| formula | space group | system | functional | remark | result |
|---|---|---|---|---|---|
| cubic yttria | - | Cu_Y defect, at the Y site with 6 O neighbors (average distance 2.28 Å), spin moment 2 μB in the 0 charge state and 1 μB in the -1 charge state, with the 0 charge state in a metastable structure | HSE06 hybrid DFT | such values missed their lab check | emission width at 0 K (electron capture at charge 0) 0.54 eV |
| monoclinic HfO2 | P21/c | Ti on Hf's site next to interstitial N, net spin 1 μB at charge -2 and 0 μB at charge -3, in a metastable form at charge -2 | r2SCAN meta-GGA | one charge is never the lowest (negative U); the same atoms are lower as another defect; such values missed their lab check | emission width at 0 K (electron capture at charge -2) 0.46 eV |
| α-aluminum oxide | - | V_O-C_Al complex, N↑ − N↓ equivalent to 0 μB at q = +3 and 1 μB at q = +2, higher-lying local minimum at q = +2 | HSE06 hybrid DFT | it has rearranged away from the named sites; one charge is never the lowest (negative U); an unsure charge correction; such values missed their lab check | emission width at 0 K (electron capture at charge +3) 0.76 eV; emission width at 0 K (hole capture at charge +2) 0.81 eV |
| 4H-silicon carbide | - | V_Si-C_Si complex, Si_h–Si_k site pair, M(q = -1) = 3 μ_B, M(q = -2) = 2 μ_B | HSE06 hybrid DFT | the spin is unsure; such values missed their lab check | emission width at 0 K (electron capture at charge -1) 0.34 eV; emission width at 0 K (hole capture at charge -2) 0.38 eV |